First-principles data

monoclinic zirconium(IV) oxide (P2_1/c, no. 14), molybdenum substitutional on zirconium (Mo_Zr), charge -1, spin 3/2, about C1 symmetry, nucleus: Mo with 6 O at 2.03 to 2.25 Å, part of the defect and with the most spin / HSE06 (remark: not checked against measurements) / quadrupole coupling constant e²qQ/h of ⁹⁵Mo: -1.16 MHz / quadrupolar asymmetry parameter ηQ: 0.58